| formula | symmetry | case | method | remark | defect formation enthalpy ΔHf [eV] |
|---|---|---|---|---|---|
| Ca2Pt3PdAl4 | P-4m2, #115 | neutral Al antisite on the Pd site, 40-atom cell, from the pure elements | r²SCAN+D3(BJ) | - | 1.44 |
| NaYO2 | C2/c | neutral O vacancy (6-fold site), 32-atom cell, from the pure elements | MACE-MPA-0+D3(BJ) (machine-learned potential) | - | 6.52 |
| Tl3SCl | C2/m, #12 | neutral Tl monovacancy (next to 3 Cl and 1 S), 30-atom cell, from the pure elements | LDA | doubtful: it includes the strain energy of another functional's geometry | 0.82 |
| Sc10Ge4N3 | I4/mmm, #139 | neutral N monovacancy (site 1 of 2), 34-atom cell, from the pure elements | r²SCAN+D3(BJ) | - | 5.04 |